Calculated properties

Q: What does r2SCAN give for In₃CuSe₅ [#43] (anion: Se)?
A: The ΔE_rxn for hydrolytic decomposition yielding H₂Se is 0.19 eV per H₂O.

Q: What does r2SCAN give for Mg4ZnSe5 [R3m] (anion: Se)?
A: The ΔE_rxn for hydrolytic decomposition yielding H₂Se is -0.43 eV per H₂O.

Q: What does r²SCAN+rVV10 give for BeCdSe₂ [#33] (anion: Se)?
A: The ΔE_rxn for hydrolytic decomposition yielding H₂Se is -1.43 eV per H₂O.